Computed values

We ran r2SCAN on AsBrSr2 [I4_1/amd] and found that its electron effective mass is 0.39 m_e. When the Al2Ga2NP3(11-20) surface [R3m] (3.7 Å thin film) is calculated with r2SCAN, the computed direct band gap is 2.664 eV. When the Cd5STe4(100) surface [I-4m2] (4.5 Å thin film) is calculated with r2SCAN, the electron affinity χ is 3.60 eV. When Mo6NiRh [Pm-3] is calculated with r2SCAN, the vt (polycrystal) is 3.143 km/s and the θD from elastic constants is 427.0 K.